Simulation summary

[LDA] Ba3Zr2O7 (space group I4/mmm, #139), neutral oxygen vacancy (V_O) (site 2 of 3), 24-atom supercell: computed widest gap near the Fermi level = 2.584 eV, computed gap between filled and empty levels = 0.000 eV
[HSE06@PBE] (100)-oriented Rb2SiBrI5 surface (space group I4mm, #107), 15.8 Å slab: computed band gap = 1.2 eV